Simulation summary

Crystal  Space group  System  Functional  Theoretical band gap [eV]  experimental value
half-Heusler TiPtGe  F-43m, cubic  uniaxial strain ∥ [110]: -0.75%  HSE06  1.59  -
LaAg3Zn2  P6/mmm, hexagonal  lattice parameters set to LaPt3Zn2 values  HSE06  0.00  -
TaWV2S8  Pmm2  +2.4% biaxial strain in the (010) plane, other dimensions held  HSE06+D3(BJ)  0.00  -
Rb2AsCl5  I4mm, tetragonal  lattice parameters set to Rb2AsBr5 values  r²SCAN  3.62  -
CsNaZnS2  I-4m2, tetragonal  -  PBEsol0  3.75  -
Ru2CuPtO8  Immm, orthorhombic  (100) biaxial strain, ε∥ = -1.5%, ε⊥ = 0  r²SCAN  0.00  -
2H-tungsten disulfide  -  strained +6.75% in shear between [0001] and [1-100]  AK13  1.50  unstrained WS2 (P63/mmc): band gap = 1.35 eV (indirect)
BaSrCa2P2O  I4mm, tetragonal  uniaxial strain ∥ [001]: +1%  GGA-PBEsol  0.69  -
Au2ZnGeTe2Se2  P1  -  r²SCAN  1.35  -
ordered ZnS0.8Te0.2  P3m1, trigonal  -  HSE06  1.13  -
magnesium orthovanadate  Cmce, orthorhombic  (001) biaxial strain, ε∥ = +1%, ε⊥ = 0  r²SCAN  3.68  unstrained Mg3V2O8 (Cmce): optical gap = 3.85 eV (fundamental absorption boundary, optical absorption)
Zn4Hg2Se4TeS  Cm, monoclinic  -  r2SCANh  0.73  -